Computed values

According to r²SCAN+rVV10, a 2D form of As₂GeTe₄ in R3̄m (2L) has an electron affinity of 4.3 eV.

According to HISS+SOC, a (110) thin film of Ba₂CaO₆Te (≈12 Å thick, O → Se substitution at the outermost O sites) has an electron affinity of 3.7 eV.

According to HSE03+SOC, the (010) face of ordered Cs₀.₄Li₀.₆I in C2/m (film thickness 4.7 Å) has an electron affinity of 1.8 eV.

At the optPBE-vdW level, the (100) surface of Ba2MgF6 in I4/mmm (6.0 Å film) shows an electron affinity of 2.3 eV.

At the PBEsol level, the (100) face of ordered Si₀.₅Ge₀.₂₅Sn₀.₂₅ in P2/m (H-passivated thin film, t = 20.0 Å) shows an electron affinity of 3.9 eV.

According to r²SCAN+rVV10, a 2D form of PtSSe in P3̄m1 (3L) (remark: doubtful) has an electron affinity of 4.5 eV.

According to PBEsol, the (010) surface of Cd3ZnS3Te in Cm (6.2 Å film) has an electron affinity of 3.9 eV.

At the HSE12s level, the (010) surface of Ca2PF in Pmmn (4.2 Å film) shows an electron affinity of 1.8 eV.

At the HSE06 level, the (112̄0) face of CdO₆TeTi in P312 (film thickness 7.7 Å) shows an electron affinity of 4.8 eV.

According to HLE16, the (100) face of Br₃KSn in Cmcm (film thickness 6.4 Å) has an electron affinity of 3.6 eV.

According to r2SCAN, the (111) face of Br₆PoRb₂ in Fm3̄m (film thickness 18.7 Å) has an electron affinity of 3.8 eV.

At the LDA level, the (100) surface of Cs5F4Cl in C2/m (12.5 Å film) shows an electron affinity of 0.9 eV.

At the N12-SX level, a 2D form of ordered Hf₀.₄Zr₀.₆Se₂ in C2/m (2L) shows an electron affinity of 4.8 eV.

At the HSE06 level, the (112̄0) face of Cd₂Se₃Zn in P3m1 (film thickness 10.5 Å) shows an electron affinity of 4.0 eV.

At the PBEsol level, the (101̄0) face of Br₆NaRb₂Rh in P3̄m1 (film thickness 12.7 Å) shows an electron affinity of 3.6 eV.

At the r2SCAN level, the (110) face of Mg₅O₆Zn in P4̄m2 (film thickness 7.9 Å) shows an electron affinity of 2.8 eV.

At the PBEsol level, a 2D form of ordered Zr₀.₇₅Ti₀.₂₅S₂ shows an electron affinity of 5.6 eV.

At the WC level, the (010) face of AuClCsF₂ in C2/m (film thickness 9.8 Å) shows an electron affinity of 5.3 eV.

According to HSE06, the (110) face of CdHg₂Se₂Te in Cmc2₁ (film thickness 6.6 Å) has an electron affinity of 3.9 eV.

According to r2SCAN, the (100) face of Cd₂OSe in Pnma (film thickness 12.0 Å) has an electron affinity of 4.7 eV.

According to optPBE-vdW, the (112̄0) face of CoLaO₆Po in P312 (film thickness 10.4 Å) has an electron affinity of 5.7 eV.

At the PBEsol level, a Te-on-I substitution (TeI) in a sheet of Ca₂I₆Mn (substitution level 1/24) (remark: doubtful) shows an electron affinity of 5.1 eV.

According to PBEsol, the (11-20) surface of InAl4N2P3 in R3m (7.3 Å film) has an electron affinity of 4.3 eV.

At the PBEsol level, the (100) face of ordered PbS₀.₂Se₀.₄Te₀.₄ in Imm2 (film thickness 8.8 Å) shows an electron affinity of 3.9 eV.